First-principles data

Task: estimate the DFT-r2SCAN result for Sn4CdHg3S8 (P-3m1) (remark: doubtful: the cell and its end members may not have kept one structure).
Answer: ΔE_mix vs. P-3m1 SnHgS2 and P-3m1 SnCdS2 62.98 meV/atom